First-principles data

r²SCAN gives Mg₂Zn₂In₃ intermetallic (Cmmm) an orbital-resolved DOS at EF for Zn 3d (eV⁻¹ per Zn atom) of 0.007, an orbital-resolved DOS at EF for In 5s (eV⁻¹ per In atom) of 0.12 and an orbital-resolved DOS at EF for In 5p (eV⁻¹ per In atom) of 0.34.
r²SCAN gives La3Cu4Ga4 (Immm) an orbital-resolved DOS at EF for La 5d (eV⁻¹ per La atom) of 1.22, an orbital-resolved DOS at EF for La 4f (eV⁻¹ per La atom) of 0.10, an orbital-resolved DOS at EF for Cu 3d (eV⁻¹ per Cu atom) of 0.16, an orbital-resolved DOS at EF for Ga 4s (eV⁻¹ per Ga atom) of 0.024 and an orbital-resolved DOS at EF for Ga 4p (eV⁻¹ per Ga atom) of 0.84.
r²SCAN predicts that V2PdC (P63/mmc) has an orbital-resolved DOS at EF for V 3d (eV⁻¹ per V atom) of 1.09, an orbital-resolved DOS at EF for Pd 4d (eV⁻¹ per Pd atom) of 0.46 and an orbital-resolved DOS at EF for C 2p (eV⁻¹ per C atom) of 0.058.
r²SCAN predicts that Ru₂SnP (ruthenium tin phosphide) (Pmmn) has an orbital-resolved DOS at EF for Ru 4d (eV⁻¹ per Ru atom) of 0.77, an orbital-resolved DOS at EF for Sn 5s (eV⁻¹ per Sn atom) of 0.041, an orbital-resolved DOS at EF for Sn 5p (eV⁻¹ per Sn atom) of 0.23 and an orbital-resolved DOS at EF for P 3p (eV⁻¹ per P atom) of 0.078.
r²SCAN gives HfRuIr2 (P4/mmm) an orbital-resolved DOS at EF for Hf 5d (eV⁻¹ per Hf atom) of 0.57, an orbital-resolved DOS at EF for Ru 4d (eV⁻¹ per Ru atom) of 1.37 and an orbital-resolved DOS at EF for Ir 5d (eV⁻¹ per Ir atom) of 0.80.
r²SCAN gives RuRh₇Pt₄ intermetallic (P3̄m1) an orbital-resolved DOS at EF for Ru 4d (eV⁻¹ per Ru atom) of 1.03, an orbital-resolved DOS at EF for Rh 4d (eV⁻¹ per Rh atom) of 1.46 and an orbital-resolved DOS at EF for Pt 5d (eV⁻¹ per Pt atom) of 1.14.
r²SCAN predicts that Sc₁₂Ni₆In intermetallic (Im3̄) has an orbital-resolved DOS at EF for Sc 3d (eV⁻¹ per Sc atom) of 0.89, an orbital-resolved DOS at EF for Ni 3d (eV⁻¹ per Ni atom) of 0.39, an orbital-resolved DOS at EF for In 5s (eV⁻¹ per In atom) of 0.009 and an orbital-resolved DOS at EF for In 5p (eV⁻¹ per In atom) of 0.37.
r²SCAN predicts that Y₄MnGe₈ (yttrium manganese germanide) (Pmm2) has an orbital-resolved DOS at EF for Y 4d (eV⁻¹ per Y atom) of 0.35, an orbital-resolved DOS at EF for Mn 3d (eV⁻¹ per Mn atom) of 0.59, an orbital-resolved DOS at EF for Ge 4s (eV⁻¹ per Ge atom) of 0.022 and an orbital-resolved DOS at EF for Ge 4p (eV⁻¹ per Ge atom) of 0.23.